Computed values

According to CCSD(T)//ωB97X-D3(BJ), vapor-phase Zr(OH)$_2$ splitting into neutral Zr(OH) and OH fragments (remark: not checked against measurements; a ground state's spin is unsure) has a bond dissociation energy at 0 K of 5.32 eV.
According to B2GP-PLYP-D3(BJ)//ωB97X-D3(BJ), the gas-phase dissociation GeH3(vinyl) → GeH3 + C2H3 (remark: not checked against measurements) has a bond dissociation energy at 0 K of 3.67 eV.
According to r2SCAN-D4//ωB97X-D3(BJ), the gas-phase dissociation CHCl2I → CHCl2 + I (remark: not checked against measurements) has a bond dissociation energy at 0 K of 1.68 eV.
At the ωB97M-V//ωB97X-D3(BJ) level, the gas-phase dissociation iPrNH2 → CH3CH(CH2)NH2 + H (parent molecule: isopropylamine) (remark: not checked against measurements) shows a bond dissociation energy at 0 K of 4.33 eV.
According to r2SCAN-D4//ωB97X-D3(BJ), the gas-phase dissociation Mg(vinyl)2 → Mg(vinyl) + C2H3 (remark: not checked against measurements) has a bond dissociation energy at 0 K of 2.77 eV.
According to ωB97M-V//ωB97X-D3(BJ), the gas-phase dissociation BCl2(NHMe) → BCl(NHMe) + Cl (remark: not checked against measurements) has a bond dissociation energy at 0 K of 5.28 eV.
According to ωB97M-V//ωB97X-D3(BJ), the gas-phase dissociation C5F10O → CF3C(O)C(CF3)2 + F (parent molecule: perfluoro(3-methyl-2-butanone)) (remark: not checked against measurements) has a bond dissociation energy at 0 K of 4.44 eV.
At the ωB97M-V//ωB97X-D3(BJ) level, the dissociation of SnH$_3$(NH$_2$) into SnH$_2$(NH$_2$) and H in the gas phase (remark: not checked against measurements) shows a bond dissociation energy at 0 K of 3.08 eV.
According to PBE0-D3(BJ)//ωB97X-D3(BJ), the gas-phase dissociation GaF(OH)2 → Ga(OH)2 + F (remark: not checked against measurements) has a bond dissociation energy at 0 K of 5.17 eV.
According to ωB97M-V//ωB97X-D3(BJ), the gas-phase dissociation SiMe3(OPh) → SiMe2(OPh) + CH3 (remark: not checked against measurements) has a bond dissociation energy at 0 K of 4.08 eV.
According to B2GP-PLYP-D3(BJ)//ωB97X-D3(BJ), the gas-phase dissociation 1,3-C4F6 → CF2CFCFCF + F (parent molecule: hexafluoro-1,3-butadiene) (remark: not checked against measurements) has a bond dissociation energy at 0 K of 5.43 eV.
According to CCSD(T)//ωB97X-D3(BJ), the gas-phase dissociation SiMe2Cl → SiMe2 + Cl (remark: not checked against measurements) has a bond dissociation energy at 0 K of 3.72 eV.